Simulation summary

Calculations on NaPdH3 [Pm-3m] with DFT-r2SCAN yield an electric field gradient (EFG) V_zz at sodium nuclei of 0.00 ×10²¹ V/m², an electric field gradient (EFG) V_zz at palladium nuclei of 0.00 ×10²¹ V/m², an electric field gradient (EFG) V_zz at hydrogen nuclei of 0.82 ×10²¹ V/m², a hydrogen electric field gradient (EFG) asymmetry parameter of 0.00, a magnitude of the H quadrupole coupling constant of 0.057 MHz and a highest pure quadrupole resonance frequency of hydrogen of 0.043 MHz.

With DFT-r2SCAN, we obtain for Ni3Ge2 [Pnma] a mean atomic volume of 12.5 Å3/atom.

With DFT-r2SCAN, we obtain for SrLaPd2As2 [P-3m1] a mean atoms-in-molecules (AIM) basin volume for Sr of 19.0 Å^3, a mean atoms-in-molecules (AIM) basin volume for La of 21.4 Å^3, a mean atoms-in-molecules (AIM) basin volume for Pd of 23.2 Å^3 and a mean atoms-in-molecules (AIM) basin volume for As of 25.9 Å^3.

Calculations on Sn4TeSe3 [Pm] with DFT-HSE06 yield a theoretical direct band gap of 1.20 eV, a theoretical E_g (with SOC) of 0.76 eV and a theoretical lowest direct energy gap with spin–orbit effects of 1.11 eV.